Simulation summary

At the B3LYP-D4/C-PCM level, the second transition state in the aqueous cleavage of the Si-Si bond of Si(SiH3)(OH)2-SiH3 (a cluster model of silicon) by HF2⁻ (3 further explicit waters, etchant at 1 mol/L, associative path; at this point: Si-Si breaks) shows an interatomic distance r(Si-Si) for the bond to the departing group of 3.273 Å and an unsigned wavenumber of the imaginary mode of 69 cm⁻¹.
According to r2SCAN+rVV10, a free-standing (100) film of 6 cation layers cut from antipolar orthorhombic (Pbca) ZrO2 (indexed on a 10.1 × 5.3 × 5.1 Å cell, with 2 × (O replaced by NH) on each face per 27 Å² cell) (remark: not checked against measurements; sensitive to the arrangement of H; the k-mesh can miss a band edge) has an ionization energy averaged over both surfaces of 5.61 eV, an electron affinity E_vac − EC (avg. of both sides) of 1.94 eV and a calculated VBM–CBM gap (counting any surface states) of 3.67 eV.
At the r2SCAN+rVV10 level, H2O adsorbed on dried amorphous SiO2, with strained, exposed Si and 1.4 free OH per nm² (coverage 0.69 per nm², intact) (remark: one small patch, and a learned potential made the glass; the surface is metastable, as it has a lower form; at best metastable, as a reacted form is lower in r2SCAN+rVV10) shows a minimum O-Si distance between adsorbate O and surface Si of 1.81 Å, a shortest hydrogen bond (O-H···O), adsorbate H to acceptor of 1.65 Å and a largest change in O–H bond distance upon adsorption of 0.047 Å.
At the rev-vdW-DF2 level, the loss of one H atom from adsorbed CH3CCH to the Mo(111) surface, leaving CH2CCH* and H* shows a TS C···H distance (bond cleavage) of 1.52 Å, a transition-state imaginary-mode wavenumber with immobile slab atoms, sign dropped of 1086 cm⁻¹, a net Bader charge of the adsorbate at the transition state of -1.59 e and a zero-point energy correction to the forward activation energy of -0.14 eV.
According to r²SCAN, the 14 O atoms (those within 4 Å of the defect) at an O vacancy (charge 0; the missing O was bonded to 1 In, 1 Ga and 2 Zn; nearest metals Ga at 1.5 Å, Zn at 1.7 Å, In at 2.3 Å, Zn at 2.6 Å and Zn at 3.3 Å) in amorphous InGaZnO4 (remark: not checked against measurements; a learned potential made the glass) has a mean O 1s binding energy shift in the initial-state approximation, relative to the same atoms without the defect of 0.00 eV.
At the binary-encounter-Bethe (BEB) theory on Hartree-Fock orbitals with an ωB97M-V threshold level, gaseous RhCl(CO)2 (name: dicarbonylchlororhodium) (remark: not checked against measurements; Hartree-Fock's electronic state may differ from DFT's) shows a total EI cross section (10 eV) of 0.0652 Å², a total EI cross section (12 eV) of 0.508 Å², a total EI cross section (15 eV) of 1.79 Å², a total EI cross section (20 eV) of 4.06 Å², a total EI cross section (30 eV) of 8.00 Å² and a total EI cross section (50 eV) of 11.6 Å².
At the HSE06 level, interstitial H near the interface of SiO2 on the polar faces of 4H-SiC (1.5 Å into the amorphous SiO2 from interface 2, the C face, (000-1), of 4H-SiC against SiO2, bonded to 2 O at charge +1, bonded to 1 O at charge -1) (remark: one site in one model; the H stays a proton, with its electrons on the stack's own atoms; this method missed its lab check) shows a Fermi contact term of the C-13 hyperfine interaction on the highest-spin-density atom, charge state 0 of 117.3 MHz.
According to r²SCAN, the Ta monovacancy at the (0001) SF in hexagonal TaSi2 (P6222, #180) (R = 1/6[2-1-10]) (remark: not checked against measurements) has an E_seg at the site nearest the fault plane, negative for binding of 0.684 eV and a segregation energy at the lowest-energy site near the fault (negative = bound) of 0.281 eV.